DFT results

1. formation of CH2* and O* from HCHO* on the Rh(111) slab with Cp preadsorbed at a surface density of 1.9 nm⁻², 1.57 nm² cell: RPBE//rev-vdW-DF2 energy barrier for the surface reaction from the adsorbed initial state 1.11 eV, reverse barrier referenced to the products adsorbed separately 1.25 eV
2. aqueous [Ni(NH3)5(H2O)]³⁺/²⁺ couple: r2SCAN-D4/SMD//B3LYP-D4 with 12 explicit outer waters (remark: the method's mean absolute error on like measurements is 0.30 V) E° vs SHE 1.07 V
3. GaMe3 adsorbed on fluorinated anatase TiO2(001), with 4.7 terminal F per nm², coverage 0.78 per nm², intact: r2SCAN+rVV10 (remark: the real surface's reconstruction is left out) distortion energy of the surface on adsorption 0.78 eV, deformation energy of the adsorbate 0.48 eV, interaction energy of the deformed adsorbate and surface -2.17 eV, nonlocal dispersion contribution to the adsorption energy -0.47 eV
4. the aqueous cleavage of the Zr-O bond of Zr(OH)3-OZr(OH)3 (a cluster model of ZrO2) by acetic acid, 3 further explicit waters, etchant at 1 mol/L, an alternative to the lowest path found, a path on which the metal first binds the new group: ωB97M-V/C-PCM//B3LYP-D4 (remark: this method missed its lab check; the metal has fewer neighbors than in many solids, so may react far more easily than its film; the metal may hold too few waters; ωB97M-V's barriers on metals are below measured ones; forms with a further bridge, which can be much lower, were left out) ΔG‡ at 25 °C (maximum rise in G from the reactants or any prior minimum) 59.4 kJ mol⁻¹
5. Al8SbAs7 (space group F-43m), interstitial Mn, an ordered alloy: r2SCAN with HSE06 band edges (remark: a lower state may be missing; such peaks were too low in GaN) PL peak position for radiative hole capture by the +1 charge state 0.95 eV
6. amorphous InGaZnO4, one N2 molecule, at one cell's bottleneck, in a ring of 4 Ga, 1 In, 1 Zn and 6 O atoms, centred 1.24 Å from the nearest atom of the undisturbed glass, closest contact N to O 2.04 Å: PBE0-D3(BJ) on r2SCAN+rVV10 geometries (remark: not checked against measurements; a learned potential made the glass; bonds of the glass change; a lower path may be missing) permeation activation energy EP (maximum along the most favorable pathway through the glass, measured from the free gas) 4.60 eV, diffusion barrier (highest point on the lowest-barrier path through the glass, relative to the lowest-energy site) 2.92 eV
7. OsAl (space group Pm-3m), free-standing 0.96 nm diameter [111] nanowire, 28 atoms per repeat, as Al14Os14: PBEsol on rescaled r2SCAN geometries (remark: not checked against measurements) excess energy with respect to bulk at 0 K 1.005 eV per atom, excess energy normalized by the nominal surface area at 0 K 2.88 J/m²
8. a single W adatom on Pt(100): DFT-PBEsol (remark: the same calculation in r2SCAN+rVV10 missed its lab check on barriers; the adatom is metastable, as it's lower once it enters or rearranges the surface; it may sink or react before it hops) adatom migration barrier for hopping in the most favorable direction 2.304 eV, activation energy for adatom exchange with a surface atom 0.008 eV
9. Si0.5Ge0.5(100) in which the dimer Si carries OH and the dimer Ge carries H, alternating sides along the row, band of the O-H stretch of hydrogen-bonded OH bonded to Si (2 modes per cell) at the reacting site after the step O-H* + MoO2Cl2 → O-MoO2Cl* + HCl, 1.2 nm² cell: DFT-PBEsol (remark: one random arrangement of the alloy; the product may have lower forms) intensity-weighted centroid of the harmonic frequencies 3515 1/cm
10. reaction MoO2Br2* + H* → MoO2Br* + HBr* on Mo/Si-terminated tetragonal MoSi2(110): harmonic transition-state theory on r2SCAN+rVV10//rev-vdW-DF2 (remark: the same calculation in rev-vdW-DF2 missed its lab check on barriers; the saddle is mainly another motion than the bond's breaking) log10 of the forward reaction rate per site in s⁻¹ at unit coverages and 200 °C -2.6, log10 of the forward reaction rate per site in s⁻¹ at unit coverages and 300 °C 0.3, log10 of the forward reaction rate per site in s⁻¹ at unit coverages and 400 °C 2.4, log10 of the site-normalized backward rate constant in s⁻¹ at unit coverages, 300 °C 11.8
11. aqueous conversion of [Cu(H2PO2)(H2O)2] (distorted T-shaped, singlet, ligand bound by 1 O) to [Cu(H2PO2)(H2O)] (linear, singlet, ligand bound by 1 O), balanced by liquid water; ligand, in any protonation state: hypophosphite: PBE0-D3(BJ)/SMD//B3LYP-D4 with no outer waters (remark: not checked against measurements) standard Gibbs energy change (ΔG°, 25 °C) -1.1 kJ mol⁻¹
12. CH3 adsorbed on the mixed aluminum/cobalt-terminated (110) face of CoAl already covered with 6.6 Al(CH3) species per square nanometer, 0.91 nm² cell: rev-vdW-DF2 (remark: this method missed its lab check on clean surfaces; the layer rearranges into a higher form than its reference, and a lower one may exist) chemisorption or physisorption energy (negative if bound) -1.33 eV, change in adsorption energy relative to the clean surface (positive = weaker binding) 0.97 eV